At the r2SCAN meta-GGA level, La₂CrMoO₈ (space group C2) (remark: doubtful) shows a polycrystalline longitudinal sound velocity of 5.594 km/s, a S-wave velocity of the polycrystalline material of 2.475 km/s and a Debye temperature from elastic wave velocities of 347.5 K.

At the GGA-PBEsol level, TiTaGaAl (space group Pmmm) shows a K0 of 149 GPa.

According to GLLB-SC, PbCd₂Se₃ (space group P3m1) has a hole effective mass mh* harmonically averaged over directions of 0.904 m₀.

According to GGA-PBEsol, ordered CdBeS₁.₅Se₀.₅ (space group Amm2) (at 7.5 GPa) (remark: without LO-TO splitting) has a highest Γ-point phonon frequency of 595 cm-1.